[DFT (PBEsol)] Ti8O5N3F8 in P4/mmm, wavelength: 555, thickness: 200: contrast of the reflectance between polarisations at 555 nm = 7 points
[r2SCAN meta-GGA] V3C8O6 in P-31m: contrast of the reflectance between polarisations at 555 nm = 8 points
[r2SCAN meta-GGA] Y2ZrN3 in C2/m: contrast of the reflectance between polarisations at 555 nm = 1 points
[r2SCAN+rVV10] Sr2LaY2Se4I2 in P-3m1: contrast of the reflectance between polarisations at 555 nm = 7 points
[r2SCAN meta-GGA] Sc19Zr8N26 in Fm-3m: contrast of the reflectance between polarisations at 555 nm = 0 points
[r2SCAN meta-GGA] Sr3LaO4 in I4/mmm: contrast of the reflectance between polarisations at 555 nm = 4 points
[r2SCAN meta-GGA] LiHf3N4 in I4/mmm: contrast of the reflectance between polarisations at 555 nm = 14 points
[r2SCAN meta-GGA] Ca3Sc2S5 in R-3m, wavelength: 555, thickness: 200: contrast of the reflectance between polarisations at 555 nm = 15 points
[r2SCAN+rVV10] Sn4S5 in I4/m: contrast of the reflectance between polarisations at 555 nm = 9 points
[r2SCAN meta-GGA] Sc5N4F in I4/m: contrast of the reflectance between polarisations at 555 nm = 7 points
[r2SCAN meta-GGA] MgHf2N3 in C2/m: contrast of the reflectance between polarisations at 555 nm = 2 points
[r2SCAN+rVV10] Ba2Sr2Bi3SnO12 in R-3: contrast of the reflectance between polarisations at 555 nm = 2 points
[DFT (PBEsol)] MgZr2N3 in C2/c, wavelength: 555, thickness: 200: contrast of the reflectance between polarisations at 555 nm = 8 points
[r2SCAN+rVV10] KBa3Bi4O12 in P-42m: contrast of the reflectance between polarisations at 555 nm = 2 points
[r2SCAN meta-GGA] Lu2ZrN3 in P-3m1: contrast of the reflectance between polarisations at 555 nm = 5 points
[r2SCAN+rVV10] La6Mg2P3S4 in R-3m: contrast of the reflectance between polarisations at 555 nm = 2 points
[r2SCAN meta-GGA] MgTaN2 in P63/mmc: contrast of the reflectance between polarisations at 555 nm = 1 points
[r2SCAN+rVV10] Ca2La2TeSe3 in R-3m: contrast of the reflectance between polarisations at 555 nm = 0 points
[r2SCAN meta-GGA] Mg2CoH6 in P42/mnm: contrast of the reflectance between polarisations at 555 nm = 7 points
[r2SCAN meta-GGA] Li5Ti8O16 in R-3m: contrast of the reflectance between polarisations at 555 nm = 1 points
[r2SCAN meta-GGA] Sr4Ta3VO12 in Im-3m: contrast of the reflectance between polarisations at 555 nm = 0 points
[r2SCAN meta-GGA] Sc20Zr7N26 in R-3m: contrast of the reflectance between polarisations at 555 nm = 0 points
[r2SCAN meta-GGA] CaY3CO3 in Pm-3m: contrast of the reflectance between polarisations at 555 nm = 0 points
[r2SCAN meta-GGA] Li3Ti4O8 in Cm: contrast of the reflectance between polarisations at 555 nm = 57 points
[r2SCAN meta-GGA] MgHf3CN3 in Pm-3m: contrast of the reflectance between polarisations at 555 nm = 0 points
[r2SCAN meta-GGA] Ge4O7F in Imm2: contrast of the reflectance between polarisations at 555 nm = 2 points
[r2SCAN meta-GGA] Sc17CO6N10 in C2/m: contrast of the reflectance between polarisations at 555 nm = 4 points
[r2SCAN+rVV10] MgHf4S8 in F-43m: contrast of the reflectance between polarisations at 555 nm = 0 points
[r2SCAN meta-GGA] LaB6 (lanthanum hexaboride) in Pm-3m: contrast of the reflectance between polarisations at 555 nm = 0 points
[r2SCAN meta-GGA] Mg13GeO12 in R-3m: contrast of the reflectance between polarisations at 555 nm = 2 points
[r2SCAN meta-GGA] Mg13Ti5O12N6 in C2/m: contrast of the reflectance between polarisations at 555 nm = 52 points
[r2SCAN meta-GGA] K2GeH2 in P-1: contrast of the reflectance between polarisations at 555 nm = 28 points